r2SCAN+rVV10 run on Sr2MgN2 (space group I4/mmm) finished: formation energy = -0.69 eV atom⁻¹
r²SCAN run on Tm2Re3Si4 (space group No. 14) (remark: 4f moments left out) finished: magnetic moment per atom = 0.00 μB/atom
r²SCAN run on TiSi2AsPS2 (space group No. 62) finished: formation energy = -0.71 eV atom⁻¹
r2SCAN+U+rVV10 run on CrRuCl6 (space group No. 146) finished: volume per atom = 22.1 A^3/atom
r²SCAN run on Lu2Re3Al (space group No. 194) finished: formation energy = -0.40 eV atom⁻¹
HSE06 run on K3ReO5 (space group No. 152) finished: volume per atom = 17.7 A^3/atom
r2SCAN+U run on Na2V(PO4)2 (space group No. 147) finished: B0 = 63 GPa
r2SCAN+rVV10 run on Rb12Na5MoBi5Cl (space group No. 38) finished: formation energy = -0.38 eV atom⁻¹
r2SCAN+rVV10 run on LiBiTeSe(11-20) slab (space group No. 160) finished: surface energy γ = 0.57 J/m²
PBEsol run on Co10Ni2BP11 (space group No. 6) finished: magnetic moment per atom = 0.00 μB/atom
DD-r2SCANH with spin-orbit coupling run on Rb2CuVTe4 (space group No. 70) finished: calculated energy gap = 1.51 eV
r²SCAN run on Nb4WSiB2 (space group No. 140) finished: modulus of rigidity (G) = 175 GPa, modulus of elasticity in tension = 425 GPa
r²SCAN run on Na3NiAg2Sn3(30-31) slab (space group No. 189), NSP calculation finished: surface energy γ = 0.59 J/m²
r²SCAN run on NaP (space group No. 19), NSP calculation finished: formation energy = -0.51 eV atom⁻¹
DD-RSH-CAM with spin-orbit coupling run on Li3Al3SbAsTe2Br2 (space group No. 25) finished: calculated Eg^dir − Eg (DD-RSH-CAM) = 0.00 eV
r2SCAN+rVV10 run on KTiW6Si14N28 (space group No. 174) finished: formation energy = -1.19 eV atom⁻¹